Crystal & Symmetry & System & Functional & Remark & Result \\
\hline
NiAu2In intermetallic & I4/mmm, no. 139 & (100) surface, film thickness 4.0 Å & HISS & - & work function 4.5 eV \\
TaSi2C3 & I-4m2 & neutral Si vacancy, 30-atom cell & MS-PBEl & - & density of states within about 0.4 eV of the Fermi level 0.186 states/eV per atom \\
Al2GeO5(001) surface & Cmcm, no. 63 & film thickness 9.4 Å & DFT (r2SCAN) & - & electron affinity 3.9 eV \\
K5CuBi2 intermetallic & R-3m, no. 166 & - & BEEF-vdW & - & formation energy -0.3 eV/atom \\
CrSnO4 & I-4m2 & (100) surface, 3.8 Å film & hybrid DFT (HSE06) & - & ionization energy 7.8 eV \\
Pt2S3Se & - & Te substituting for S (site 1 of 3) in a sheet, 8.33% Te & DFT (r2SCAN) & doubtful & ionization energy 6.1 eV \\
C14 Ir2Mg & - & - & DFT (r2SCAN) & - & density of states within about 0.4 eV of the Fermi level 0.693 states/eV per atom \\
Mo3VSe5Te3 & Pm & - & rev-vdW-DF2 & - & formation energy -0.5 eV/atom \\
Fe2TlS2 & I4/mmm & (100) surface, 7.3 Å film & hybrid DFT (HSE06) & doubtful: it includes the strain energy of another functional's geometry & surface energy 0.8 J/m2 \\
Sc3Rh2Ag intermetallic & P4/mmm, no. 123 & (110) surface, film thickness 4.5 Å & r²SCAN+D3(BJ)-ATM & - & work function 3.6 eV \\
VSnPtS6 & Cm & neutral S vacancy (next to 2 Sn and 1 V), 27-atom cell, from the pure elements & HSE06+D3(BJ) & doubtful: it includes the strain energy of another functional's geometry & formation energy 0.6 eV \\
MgLa4Zn3 intermetallic & Pmmm, no. 47 & Ca-for-La substitution (Ca_La) (next to 6 La, 2 Mg and 6 Zn), sublattice concentration 1/16 & DFT (r2SCAN) & - & lattice constant a 3.802 Å; lattice constant b 5.369 Å; lattice constant c 10.74 Å; mean distance from the doped site to its 14 nearest neighbours 3.491 Å; change in volume per atom -0.462 % \\
Ni2Pd2Au3In2 & Cm & - & SOGGA & - & volume 15 Å³/atom \\
MoSTe & P-6m2, no. 187 & neutral S vacancy (V_S), 54-atom host supercell & DFT (LDA) & - & net spin moment of the cell 0.006 μB; largest spin moment on one atom 0.000 μB \\
vanadium tungsten boride V2WB6 & P6/mmm, no. 191 & neutral vanadium vacancy (Vac_V), 27-atom host supercell & DFT (r2SCAN) & - & density of states within about 0.4 eV of the Fermi level 0.337 states/eV per atom \\
Ti2WNi intermetallic & Fm-3m, no. 225 & neutral Ti on the Ni site (Ti_Ni), 32-atom host supercell & hybrid DFT (HSE06) & - & density of states within about 0.4 eV of the Fermi level 0.477 states/eV per atom \\